Relaxed structures from a DFT study of Ti on Ge's site at the 30° Shockley partial in Ge (Fd-3m)

They can include metastable forms and reference structures, such as a clean host or a free molecule. Learned potentials proposed many of the starting structures, and made any amorphous part.

The defect in the dipole's cell (Ge575Ti, charge -1, net moment 1 μB), relaxed in r2SCAN:
576
Lattice="21.4749 -19.7064 0.976 20.3655 19.7064 -0.8394 0 0 16.0607" pbc="T T T"
Ge 12.516 9.423 -0.332
Ge 28.772 10.249 -0.283
Ge 17.224 6.145 -0.163
Ge 26.493 6.959 -0.194
Ge 26.473 9.408 -0.201
Ge 14.856 10.236 -0.212
Ge 14.885 12.707 -0.185
Ge 21.938 2.862 -0.06
Ge 17.278 3.687 -0.096
Ge 24.239 3.692 -0.09
Ge 24.184 6.143 -0.141
Ge 19.546 6.96 -0.136
Ge 19.526 9.418 -0.148
Ge 21.846 10.236 -0.146
Ge 21.855 12.694 -0.114
Ge 17.225 13.517 -0.122
Ge 24.171 13.513 -0.143
Ge 24.208 15.97 -0.074
Ge 17.292 15.979 -0.043
Ge 19.629 16.81 -0.02
Ge 15.197 0.403 0.071
Ge 22.038 0.407 0.056
Ge 26.808 -2.769 0.229
Ge 12.933 -0.432 0.152
Ge 12.968 -2.903 0.285
Ge 29.33 -6.951 0.466
Ge 10.748 -6.306 0.459
Ge 31.671 -6.085 0.535
Ge 10.741 -3.899 0.459
Ge 31.722 -3.581 0.482
Ge 8.411 -7.026 0.584
Ge 6.144 -2.896 0.703
Ge 34.085 -2.84 0.871
Ge 6.203 -0.41 0.879
Ge 3.948 0.43 0.978
Ge 41.295 -0.424 1.112
Ge 39.009 0.416 1.173
Ge 4.233 2.889 1.204
Ge 34.254 -0.391 1.348
Ge 6.602 3.691 1.284
Ge 6.649 6.159 1.371
Ge 34.555 3.759 1.492
Ge 34.581 6.199 1.536
Ge 9 6.941 1.583
Ge 11.351 10.271 1.647
Ge 32.25 2.978 1.707
Ge 13.712 6.136 1.749
Ge 29.956 7.004 1.668
Ge 29.943 9.443 1.693
Ge 9.599 -0.655 1.794
Ge 11.434 2.808 1.754
Ge 13.754 3.67 1.832
Ge 27.665 6.147 1.8
Ge 16.041 6.959 1.829
Ge 16.03 9.424 1.81
Ge 25.315 10.225 1.817
Ge 25.315 12.675 1.845
Ge 18.456 2.862 1.936
Ge 25.409 2.866 1.919
Ge 20.768 3.682 1.938
Ge 27.705 3.693 1.855
Ge 20.711 6.138 1.881
Ge 23.024 6.959 1.868
Ge 23.002 9.412 1.857
Ge 18.359 10.238 1.856
Ge 18.378 12.7 1.89
Ge 20.704 13.519 1.904
Ge 30.061 -0.478 2.004
Ge 25.547 0.415 1.997
Ge 20.759 15.978 1.98
Ge 23.08 16.808 1.958
Ge 16.284 -0.421 2.132
Ge 23.248 -0.416 2.051
Ge 11.748 0.381 2.133
Ge 18.583 0.407 2.087
Ge 18.764 -16.817 2.193
Ge 21.086 -15.985 2.172
Ge 21.139 -13.526 2.248
Ge 21.067 -3.685 2.206
Ge 16.417 -2.877 2.223
Ge 23.377 -2.871 2.207
Ge 16.523 -12.691 2.305
Ge 23.464 -12.705 2.265
Ge 16.526 -10.24 2.331
Ge 23.485 -10.244 2.297
Ge 18.837 -9.419 2.292
Ge 25.81 -9.419 2.347
Ge 18.816 -6.964 2.279
Ge 25.83 -6.954 2.33
Ge 14.172 -6.168 2.345
Ge 21.128 -6.142 2.269
Ge 14.126 -3.714 2.29
Ti 28.132 -3.589 2.254
Ge 32.203 0.614 2.339
Ge 9.582 -3.013 2.433
Ge 30.497 -10.281 2.517
Ge 11.896 -9.465 2.455
Ge 11.882 -7.026 2.479
Ge 28.161 -6.129 2.457
Ge 30.538 -2.904 2.49
Ge 32.847 -6.949 2.581
Ge 7.257 -6.22 2.611
Ge 7.278 -3.781 2.655
Ge 35.197 -6.166 2.79
Ge 7.578 0.375 2.803
Ge 35.257 -3.699 2.879
Ge 37.62 -2.897 2.95
Ge 2.832 -0.425 2.979
Ge 0.547 0.418 3.04
Ge 37.889 -0.437 3.173
Ge 35.63 0.399 3.269
Ge 7.801 2.824 3.273
Ge 35.696 2.882 3.446
Ge 10.177 6.079 3.628
Ge 33.426 7.003 3.564
Ge 10.173 3.583 3.687
Ge 31.091 3.867 3.681
Ge 31.09 6.276 3.686
Ge 12.512 6.938 3.729
Ge 12.517 9.422 3.685
Ge 28.789 10.232 3.731
Ge 26.504 6.963 3.817
Ge 26.478 9.414 3.813
Ge 14.854 10.24 3.807
Ge 14.879 12.713 3.837
Ge 14.948 2.853 3.884
Ge 28.864 2.861 3.853
Ge 17.27 3.679 3.921
Ge 24.247 3.688 3.924
Ge 17.217 6.139 3.854
Ge 24.196 6.142 3.872
Ge 19.539 6.957 3.88
Ge 19.525 9.417 3.865
Ge 21.845 10.237 3.868
Ge 21.861 12.696 3.899
Ge 17.218 13.519 3.903
Ge 24.181 13.514 3.87
Ge 24.229 15.973 3.935
Ge 28.884 0.384 3.978
Ge 21.946 2.862 3.955
Ge 17.277 15.981 3.986
Ge 19.613 16.81 4.004
Ge 19.791 -0.414 4.085
Ge 26.608 -0.433 4.072
Ge 15.071 0.4 4.12
Ge 22.089 0.407 4.057
Ge 22.22 -16.815 4.172
Ge 17.632 -15.982 4.225
Ge 24.56 -15.984 4.196
Ge 17.59 -3.696 4.23
Ge 19.89 -2.87 4.201
Ge 12.765 -0.458 4.231
Ge 17.671 -13.525 4.292
Ge 24.621 -13.522 4.276
Ge 19.986 -12.701 4.265
Ge 26.961 -12.708 4.344
Ge 19.995 -10.243 4.296
Ge 15.366 -9.426 4.348
Ge 22.314 -9.422 4.299
Ge 15.346 -6.976 4.34
Ge 22.3 -6.963 4.284
Ge 17.65 -6.151 4.287
Ge 24.619 -6.141 4.31
Ge 24.54 -3.678 4.265
Ge 12.969 -2.906 4.307
Ge 26.853 -2.882 4.291
Ge 13.067 -10.271 4.43
Ge 26.994 -10.237 4.368
Ge 29.346 -9.455 4.514
Ge 29.351 -6.986 4.453
Ge 10.7 -6.177 4.483
Ge 10.682 -3.714 4.49
Ge 31.791 -3.611 4.523
Ge 8.408 -7.027 4.6
Ge 31.688 -6.108 4.562
Ge 6.187 -2.926 4.708
Ge 6.4 -0.459 4.824
Ge 34.143 -2.867 4.92
Ge 4.099 0.409 4.942
Ge 32.296 0.613 4.908
Ge 41.227 -0.424 5.173
Ge 38.939 0.414 5.245
Ge 4.255 2.879 5.207
Ge 34.447 -0.423 5.255
Ge 6.616 3.681 5.279
Ge 6.658 6.151 5.375
Ge 34.579 3.768 5.475
Ge 34.589 6.205 5.546
Ge 32.287 2.969 5.587
Ge 9.008 6.926 5.602
Ge 29.952 7.008 5.733
Ge 29.943 9.445 5.734
Ge 11.353 10.262 5.669
Ge 11.402 2.791 5.784
Ge 13.701 6.123 5.77
Ge 27.66 6.147 5.82
Ge 16.033 6.95 5.845
Ge 16.028 9.416 5.824
Ge 25.313 10.222 5.832
Ge 30.251 -0.39 5.908
Ge 18.46 2.863 5.948
Ge 25.402 2.875 5.945
Ge 13.735 3.651 5.852
Ge 20.77 3.683 5.95
Ge 27.702 3.692 5.856
Ge 20.713 6.139 5.892
Ge 23.026 6.957 5.878
Ge 23.001 9.41 5.87
Ge 18.359 10.233 5.87
Ge 18.383 12.695 5.902
Ge 25.31 12.671 5.865
Ge 20.709 13.52 5.915
Ge 20.767 15.978 5.988
Ge 23.092 16.809 5.964
Ge 16.321 -0.423 6.097
Ge 23.214 -0.417 6.104
Ge 18.61 0.409 6.069
Ge 25.5 0.424 6.066
Ge 18.753 -16.817 6.217
Ge 21.078 -15.983 6.196
Ge 21.042 -3.69 6.234
Ge 16.422 -2.879 6.229
Ge 23.343 -2.872 6.236
Ge 21.134 -13.523 6.266
Ge 16.529 -12.688 6.314
Ge 23.461 -12.698 6.283
Ge 16.526 -10.238 6.346
Ge 23.485 -10.236 6.311
Ge 18.837 -9.419 6.309
Ge 18.811 -6.965 6.298
Ge 25.811 -6.953 6.333
Ge 21.122 -6.146 6.284
Ge 14.132 -3.718 6.311
Ge 28.098 -3.666 6.323
Ge 11.572 0.355 6.255
Ge 11.896 -9.47 6.441
Ge 25.816 -9.419 6.362
Ge 11.886 -7.033 6.441
Ge 14.178 -6.172 6.353
Ge 28.15 -6.139 6.416
Ge 30.445 -2.822 6.394
Ge 30.504 -10.3 6.544
Ge 32.847 -6.958 6.608
Ge 7.249 -6.226 6.632
Ge 9.547 -3.002 6.581
Ge 7.255 -3.789 6.703
Ge 35.193 -6.166 6.821
Ge 35.268 -3.697 6.936
Ge 2.9 -0.422 6.936
Ge 7.391 0.413 6.927
Ge 37.614 -2.888 6.992
Ge 0.614 0.419 7.009
Ge 37.743 -0.416 7.242
Ge 9.527 -0.65 7.257
Ge 7.764 2.846 7.307
Ge 35.438 0.448 7.356
Ge 35.655 2.914 7.472
Ge 33.43 7.005 7.577
Ge 10.155 3.585 7.713
Ge 31.154 3.687 7.679
Ge 10.17 6.077 7.654
Ge 31.138 6.152 7.691
Ge 12.508 6.935 7.749
Ge 12.519 9.418 7.703
Ge 28.772 10.248 7.746
Ge 26.493 6.957 7.833
Ge 26.473 9.407 7.828
Ge 14.858 10.232 7.822
Ge 29.068 0.433 7.935
Ge 14.962 2.852 7.895
Ge 28.864 2.882 7.863
Ge 17.275 3.687 7.933
Ge 24.238 3.693 7.942
Ge 17.223 6.145 7.867
Ge 24.184 6.145 7.89
Ge 19.545 6.961 7.893
Ge 19.527 9.419 7.881
Ge 21.845 10.24 7.881
Ge 14.888 12.702 7.851
Ge 21.856 12.696 7.915
Ge 17.227 13.516 7.913
Ge 24.172 13.514 7.887
Ge 26.757 -0.415 8.038
Ge 21.936 2.863 7.972
Ge 17.301 15.978 7.999
Ge 24.211 15.971 7.955
Ge 19.635 16.81 8.017
Ge 19.738 -0.415 8.114
Ge 15.194 0.403 8.1
Ge 22.036 0.407 8.087
Ge 22.236 -16.815 8.18
Ge 17.614 -15.983 8.246
Ge 24.574 -15.986 8.2
Ge 24.565 -3.685 8.248
Ge 19.872 -2.871 8.225
Ge 12.931 -0.433 8.181
Ge 17.662 -13.524 8.31
Ge 24.628 -13.524 8.284
Ge 19.98 -12.702 8.283
Ge 19.996 -10.242 8.312
Ge 22.317 -9.421 8.316
Ge 22.301 -6.961 8.299
Ge 17.638 -6.15 8.304
Ge 24.625 -6.145 8.326
Ge 17.574 -3.694 8.252
Ge 12.965 -2.905 8.313
Ge 26.896 -2.869 8.293
Ge 26.968 -12.718 8.353
Ge 13.05 -10.253 8.446
Ge 26.99 -10.245 8.382
Ge 15.36 -9.432 8.365
Ge 15.333 -6.981 8.359
Ge 29.33 -9.432 8.51
Ge 29.329 -6.946 8.463
Ge 10.748 -6.307 8.488
Ge 10.738 -3.9 8.487
Ge 31.668 -3.594 8.501
Ge 8.411 -7.027 8.613
Ge 31.667 -6.092 8.567
Ge 6.145 -2.896 8.732
Ge 34.045 -2.839 8.917
Ge 6.203 -0.41 8.909
Ge 3.948 0.431 9.008
Ge 41.296 -0.422 9.144
Ge 39.011 0.419 9.205
Ge 4.234 2.889 9.235
Ge 6.603 3.69 9.314
Ge 34.263 -0.388 9.379
Ge 6.649 6.158 9.402
Ge 34.56 3.765 9.524
Ge 34.583 6.203 9.568
Ge 8.999 6.942 9.616
Ge 32.255 2.993 9.741
Ge 29.957 7.004 9.696
Ge 29.943 9.443 9.722
Ge 11.349 10.27 9.678
Ge 9.598 -0.656 9.823
Ge 11.435 2.804 9.785
Ge 13.714 6.133 9.781
Ge 27.664 6.15 9.829
Ge 16.034 9.42 9.842
Ge 25.315 10.226 9.846
Ge 25.412 2.867 9.944
Ge 13.754 3.667 9.863
Ge 27.708 3.695 9.88
Ge 20.71 6.141 9.909
Ge 16.042 6.957 9.86
Ge 23.02 6.968 9.893
Ge 23 9.419 9.885
Ge 18.362 10.237 9.887
Ge 18.382 12.699 9.921
Ge 25.316 12.676 9.874
Ge 20.708 13.52 9.935
Ge 30.085 -0.399 10.04
Ge 25.549 0.409 10.027
Ge 18.452 2.864 9.965
Ge 20.763 3.686 9.965
Ge 20.769 15.978 10.012
Ge 23.087 16.808 9.989
Ge 23.247 -0.415 10.082
Ge 18.576 0.41 10.116
Ge 18.765 -16.815 10.224
Ge 21.088 -15.983 10.203
Ge 21.066 -3.687 10.235
Ge 23.382 -2.871 10.237
Ge 16.279 -0.421 10.161
Ge 11.748 0.378 10.164
Ge 21.14 -13.524 10.278
Ge 16.525 -12.689 10.335
Ge 23.466 -12.703 10.295
Ge 23.484 -10.241 10.328
Ge 18.837 -9.419 10.322
Ge 18.814 -6.964 10.309
Ge 21.127 -6.144 10.298
Ge 14.118 -3.715 10.32
Ge 28.081 -3.677 10.349
Ge 16.405 -2.877 10.252
Ge 16.526 -10.239 10.362
Ge 25.814 -9.425 10.378
Ge 25.8 -6.96 10.357
Ge 14.171 -6.169 10.376
Ge 28.132 -6.143 10.446
Ge 30.407 -2.824 10.437
Ge 32.236 0.636 10.385
Ge 11.895 -9.465 10.485
Ge 11.881 -7.026 10.509
Ge 9.582 -3.013 10.462
Ge 30.493 -10.275 10.551
Ge 32.842 -6.948 10.613
Ge 7.257 -6.22 10.641
Ge 7.278 -3.781 10.685
Ge 35.194 -6.165 10.82
Ge 7.579 0.375 10.833
Ge 35.241 -3.697 10.909
Ge 37.613 -2.896 10.983
Ge 2.833 -0.424 11.01
Ge 0.549 0.42 11.071
Ge 37.894 -0.437 11.205
Ge 35.636 0.398 11.304
Ge 7.801 2.824 11.303
Ge 35.697 2.883 11.478
Ge 33.428 7.007 11.595
Ge 10.174 3.581 11.716
Ge 31.095 3.879 11.716
Ge 10.178 6.076 11.657
Ge 31.09 6.286 11.717
Ge 12.518 9.422 11.714
Ge 12.513 6.937 11.758
Ge 26.504 6.966 11.846
Ge 26.478 9.416 11.843
Ge 14.856 10.24 11.835
Ge 28.789 10.233 11.761
Ge 14.948 2.852 11.915
Ge 28.864 2.886 11.888
Ge 24.239 3.705 11.937
Ge 17.218 6.139 11.885
Ge 24.192 6.155 11.893
Ge 19.54 6.958 11.91
Ge 19.527 9.417 11.896
Ge 21.846 10.239 11.899
Ge 14.879 12.712 11.865
Ge 21.863 12.697 11.93
Ge 17.22 13.519 11.93
Ge 24.183 13.514 11.9
Ge 28.899 0.415 12.021
Ge 21.942 2.867 11.98
Ge 17.269 3.679 11.953
Ge 17.285 15.981 12.009
Ge 24.233 15.973 11.967
Ge 19.618 16.81 12.03
Ge 19.784 -0.411 12.11
Ge 26.629 -0.407 12.092
Ge 22.08 0.413 12.082
Ge 22.221 -16.814 12.203
Ge 24.561 -15.983 12.227
Ge 19.877 -2.868 12.221
Ge 15.07 0.4 12.151
Ge 17.633 -15.98 12.256
Ge 17.672 -13.523 12.323
Ge 24.621 -13.521 12.307
Ge 19.987 -12.7 12.296
Ge 19.996 -10.241 12.327
Ge 22.316 -9.421 12.332
Ge 22.296 -6.962 12.318
Ge 17.65 -6.15 12.317
Ge 17.58 -3.696 12.254
Ge 24.556 -3.688 12.275
Ge 12.967 -2.907 12.339
Ge 26.876 -2.858 12.311
Ge 12.764 -0.459 12.262
Ge 26.961 -12.708 12.375
Ge 26.988 -10.237 12.403
Ge 15.367 -9.425 12.379
Ge 15.345 -6.975 12.371
Ge 24.619 -6.147 12.351
Ge 13.068 -10.268 12.46
Ge 29.328 -9.423 12.53
Ge 29.328 -6.935 12.495
Ge 10.7 -6.177 12.514
Ge 10.681 -3.714 12.522
Ge 31.679 -3.6 12.526
Ge 8.408 -7.026 12.63
Ge 31.674 -6.095 12.582
Ge 6.19 -2.926 12.739
Ge 34.077 -2.86 12.917
Ge 6.401 -0.458 12.855
Ge 4.1 0.41 12.973
Ge 32.303 0.63 12.952
Ge 41.23 -0.423 13.203
Ge 4.256 2.88 13.238
Ge 34.445 -0.424 13.285
Ge 38.942 0.416 13.277
Ge 6.617 3.682 13.309
Ge 6.658 6.153 13.407
Ge 34.582 3.772 13.506
Ge 32.287 2.984 13.624
Ge 34.591 6.209 13.577
Ge 9.007 6.935 13.621
Ge 11.35 10.271 13.691
Ge 11.403 2.79 13.815
Ge 13.701 6.123 13.8
Ge 29.952 7.013 13.765
Ge 29.943 9.449 13.765
Ge 13.736 3.652 13.883
Ge 27.699 3.702 13.893
Ge 20.714 6.14 13.922
Ge 27.659 6.155 13.852
Ge 16.034 6.951 13.875
Ge 23.026 6.958 13.908
Ge 16.029 9.417 13.854
Ge 23.001 9.411 13.901
Ge 18.36 10.233 13.9
Ge 25.314 10.222 13.863
Ge 18.384 12.694 13.931
Ge 25.31 12.671 13.896
Ge 20.71 13.518 13.946
Ge 30.255 -0.372 13.953
Ge 18.461 2.864 13.978
Ge 25.392 2.905 13.95
Ge 20.771 3.684 13.98
Ge 20.768 15.977 14.017
Ge 23.093 16.809 13.994
Ge 16.321 -0.423 14.127
Ge 23.208 -0.408 14.122
Ge 18.609 0.409 14.099
Ge 25.48 0.467 14.063
Ge 18.754 -16.816 14.248
Ge 21.079 -15.981 14.226
Ge 21.036 -3.687 14.24
Ge 23.334 -2.866 14.24
Ge 21.135 -13.521 14.298
Ge 16.53 -12.685 14.345
Ge 23.462 -12.695 14.315
Ge 23.485 -10.233 14.346
Ge 18.838 -9.417 14.34
Ge 18.813 -6.963 14.329
Ge 21.125 -6.143 14.319
Ge 14.133 -3.717 14.342
Ge 16.422 -2.879 14.259
Ge 11.572 0.355 14.287
Ge 16.527 -10.236 14.376
Ge 25.817 -9.414 14.398
Ge 25.812 -6.946 14.379
Ge 14.178 -6.171 14.384
Ge 28.073 -3.632 14.376
Ge 11.896 -9.468 14.472
Ge 11.887 -7.031 14.472
Ge 28.143 -6.112 14.479
Ge 30.429 -2.803 14.454
Ge 30.499 -10.287 14.559
Ge 32.841 -6.949 14.634
Ge 9.549 -3.002 14.614
Ge 7.25 -6.226 14.663
Ge 7.256 -3.789 14.735
Ge 35.189 -6.161 14.842
Ge 35.256 -3.69 14.929
Ge 37.608 -2.887 15
Ge 2.901 -0.422 14.966
Ge 0.615 0.419 15.04
Ge 7.392 0.414 14.958
Ge 9.528 -0.649 15.288
Ge 37.743 -0.417 15.27
Ge 7.764 2.847 15.337
Ge 35.437 0.443 15.389
Ge 35.654 2.911 15.501
Ge 33.43 7.007 15.608
Ge 10.155 3.59 15.739
Ge 31.148 3.693 15.715
Ge 10.168 6.083 15.677
Ge 31.137 6.156 15.723
Ge 12.507 6.939 15.775
Ge 14.963 2.852 15.926
Ge 28.861 2.88 15.899
Ge 26.708 -0.36 16.013
Ge 29.048 0.43 15.974
Ge 19.741 -0.416 16.142
Ge 22.236 -16.814 16.211
Ge 24.574 -15.985 16.231
Ge 24.533 -3.66 16.247
Ge 19.882 -2.871 16.249
Ge 17.613 -15.984 16.276
Ge 17.662 -13.524 16.341
Ge 24.629 -13.523 16.315
Ge 19.98 -12.7 16.314
Ge 19.998 -10.24 16.343
Ge 22.318 -9.415 16.349
Ge 22.311 -6.953 16.333
Ge 17.64 -6.149 16.335
Ge 17.581 -3.693 16.278
Ge 26.969 -12.714 16.385
Ge 26.994 -10.24 16.416
Ge 15.361 -9.431 16.396
Ge 15.335 -6.98 16.389
Ge 24.633 -6.125 16.368
Ge 13.051 -10.252 16.477
Ge 29.338 -9.433 16.533
